Pb₂Zr₃O₈ (C2/m), +0.5% biaxial strain parallel to (010) by HSE06+BSE → refractive index at 589 nm with excitons 2.299
CaNa₂Se₂ (P-3m1) by HSE06+BSE → refractive index at 589 nm with excitons 2.500
BaCa₂GaO₄F (I4/mcm) by HSE06+BSE → refractive index at 589 nm with excitons 1.952
K₂NaTa₃O₉ (P-3m1), -2.4% biaxial strain parallel to (0001) by HSE06+BSE → refractive index at 589 nm with excitons 2.324